Computed values

When a C atom (in C11H13Hf; bonded to H, 2 C and Hf; one of 10 alike) of reacted HfCp2Me2 (split into C11H13Hf (on O) and CH3 (on Si)) on SiO₂ (amorphous, dried, strained and exposed Si, free OH: 1.4/nm²) (adsorbate coverage of 0.69 per nm²) is calculated with r²SCAN ΔSCF on r²SCAN+rVV10 geometries (remark: its lab check passed, but had no case like this; one small patch, and a learned potential made the glass; the surface is metastable, as it has a lower form; other products may be lower), the C 1s core ionization energy (relative to the vacuum level of the surface with no adsorbate, calibrated using one experimental peak) is 290.23 eV.
We ran r²SCAN ΔSCF on r²SCAN+rVV10 geometries on a C atom (in C8H13Pt; bonded to H, 2 C and Pt, and to Mo of the surface) of the adsorbed product of the step Pt(MeCp)Me3 → Pt(MeCp)Me2* + Me* on clean Mo(110) (adsorbate coverage of 0.89 per nm²) (remark: its lab check passed, but had no case like this; the product may have lower forms) and found that its C 1s core-level binding energy (CLBE, Fermi-level reference, aligned to one measured peak) is 284.31 eV.
We ran PBEsol ΔSCF on r²SCAN+rVV10 geometries on a C atom (in C3H8HfN; bonded to 3 H and C) of the adsorbed product of the step O-H* + (O)2Hf(NEtMe)2* → (O)3Hf(NEtMe)* + HNEtMe (earlier: Hf(NEtMe)4 binds at O-H and loses NEtMe as HNEtMe, then the grafted group loses NEtMe as HNEtMe to another O-H) on hydroxylated α-Al₂O₃(0001) surface with 15.3 bridging OH groups per nm² (adsorbate coverage of 0.73 per nm²) (remark: its lab check passed, but had no case like this; the product may have lower forms) and found that its C 1s core ionization energy (relative to the vacuum level of the surface with no adsorbate, calibrated using one experimental peak) is 289.06 eV.
When a C atom (in C6H13S; bonded to 3 H and C) of reacted HexSH (split into C6H13S (on Ru) and H (on Ru)) on bare Ru(0001) (coverage 0.99 per nm²) is calculated with RPBE ΔSCF on r²SCAN+rVV10 geometries (remark: its lab check passed, but had no case like this; other products may be lower), the C 1s core-level binding energy (CLBE, Fermi-level reference, aligned to one measured peak) is 284.46 eV.
When a C atom (bonded to 3 H and C; 3.7 Å above the adsorbate-free surface's top heavy atom) of intact adsorbed Ru(EtCp)2 on Ir(111), with a quarter layer of O in fcc hollows (2×2) (coverage 0.98 per nm²) is calculated with RPBE ΔSCF on r²SCAN+rVV10 geometries (remark: its lab check passed, but had no case like this; partly dissociated, with a bond stretched by over 18%; the hole is probably overscreened in this small cell), the C 1s core-level binding energy (CLBE, Fermi-level reference, aligned to one measured peak) is 285.48 eV.
When a C atom (in C2H6, which has no bond to the surface; bonded to 3 H and C; one of 2 alike) of reacted AlMe3 (split into CH3Al (on F) and C2H6 (with no bond to the surface)) on fluorinated (1̄11) surface of monoclinic HfO₂ with 18.3 F atoms per nm² (adsorbate coverage of 0.76 per nm²) is calculated with PBEsol ΔSCF on r²SCAN+rVV10 geometries (remark: its lab check passed, but had no case like this; the surface is metastable, as it has a lower form; other products may be lower), the C 1s core ionization energy (relative to the vacuum level of the surface with no adsorbate, calibrated using one experimental peak) is 290.69 eV.
When a C atom (bonded to 3 H and N; C-N 1.46 Å) of intact adsorbed HfCp(NMe2)3 on clean (100) surface of silicon with p(2×2) ordering of buckled dimers (adsorbate coverage of 0.85 per nm²) is calculated with HSE06 ΔSCF on r²SCAN+rVV10 geometries (remark: its lab check passed, but had no case like this; partly dissociated, with a bond stretched by over 18%), the C 1s core ionization energy (relative to the vacuum level of the surface with no adsorbate, calibrated using one experimental peak) is 290.58 eV.
When a C atom (bonded to 2 H, C and In, and to Zn of the surface) of intact adsorbed InEt3 on bare a-InGaZnO₄ (adsorbate coverage of 0.86 per nm²) is calculated with r²SCAN ΔSCF on r²SCAN+rVV10 geometries (remark: its lab check passed, but had no case like this; one small patch, and a learned potential made the glass; at best metastable, as a reacted form is lower), the C 1s core ionization energy (relative to the vacuum level of the surface with no adsorbate, calibrated using one experimental peak) is 289.63 eV.
We ran RPBE ΔSCF on r²SCAN+rVV10 geometries on a C atom (in CF; bonded to F, and to 2 Ru of the surface) of reacted CF2 (split into CF (on Ru) and F (on Al)) on pristine RuAl (110) facet (adsorbate coverage of 1.00 per nm²) (remark: its lab check passed, but had no case like this; other products may be lower) and found that its C 1s core-level binding energy (CLBE, Fermi-level reference, aligned to one measured peak) is 285.46 eV.